Computed values

According to DFT-r2SCAN, RuNiGeSi [No. 31] has a formation energy of -0.44 eV per atom.
According to DFT-r2SCAN, ordered In0.75Ga0.25P [No. 38] has a bulk modulus of 72 GPa.